Calculated properties

According to GGA-PBE, GaAl₂BN₄ in Ama2 has a hole mass (harmonic mean over directions) of 0.603 m_e and an energy relative to the I-4 order of 3.201 meV/atom. At the GGA-PBEsol level, ordered Hf₀.₅Ti₀.₅O₂ in Pc ((010) biaxial strain, ε = -1%) (remark: doubtful) shows a hole mass (harmonic mean over directions) of 2.071 m_e. According to r²SCAN, LuInTa2O8 in P2 (+3% biaxial strain in the (001) plane) (remark: doubtful) has a hole mass (harmonic mean over directions) of 1.731 m_e and an energy relative to the unstrained cell of 18.85 meV/atom. At the GGA-PBEsol level, ordered Sc₀.₇₅In₀.₂₅N in Cmmm (+2.4% biaxial (001) strain at constant perpendicular cell length) shows a hole mass (harmonic mean over directions) of 0.359 m_e, an energy relative to the unstrained cell of 19.52 meV/atom and a mean in-plane stress, positive in tension of 10.76 GPa. According to LDA, SrHfC₃N₆ in R3 (remark: doubtful) has a hole mass (harmonic mean over directions) of 1.832 m_e. According to GGA-PBEsol, ordered W₀.₅Mo₀.₅Te₂ in P3̄m1 ((0001) biaxial strain, ε = +1.6%) has a hole mass (harmonic mean over directions) of 1.184 m_e. In the lab, unstrained SiC (3C, F-43m) shows a hole mass of 0.45 m_e. At the PBE+D3(BJ) level, 3C-silicon carbide (uniaxially strained by -1.5% along [001], zero transverse strain) shows a hole mass (harmonic mean over directions) of 0.497 m_e, an energy relative to the unstrained cell of 3.287 meV/atom and a uniaxial stress, positive in tension of -5.931 GPa. At the LDA level, MgGa₂H₈ in P3̄m1 shows a hole mass (harmonic mean over directions) of 0.896 m_e. According to GGA-PBEsol, TiZrO4 in R-3m has a hole mass (harmonic mean over directions) of 0.641 m_e. According to WC, Al₃As₂Sb in P3m1 ((0001) biaxial strain, ε = +0.5%) has a hole mass (harmonic mean over directions) of 0.265 m_e. According to GLLB-SC, HfTiSi2O8 in Pmmm has a hole mass (harmonic mean over directions) of 2.416 m_e. At the revPBE level, CsPbCl2Br in P4/mmm shows a hole mass (harmonic mean over directions) of 0.183 m_e. According to GGA-PBEsol, ordered In₀.₅Ga₀.₅AlO₃ in Cm ((010) biaxial strain, ε = +3%) has a hole mass (harmonic mean over directions) of 3.849 m_e, an energy relative to the unstrained cell of 18.78 meV/atom and a mean in-plane stress, positive in tension of 9.352 GPa. According to GGA-PBE, BiTaC₂ in P6₃mc has a hole mass (harmonic mean over directions) of 0.472 m_e. At the GGA-PBEsol level, Pb3ZrTi2O9 in P4/mmm shows a hole mass (harmonic mean over directions) of 0.419 m_e. At the PBE+D3(BJ) level, CaMg₃H₈ in Immm (under an applied pressure of 3 GPa) shows a hole mass (harmonic mean over directions) of 0.785 m_e.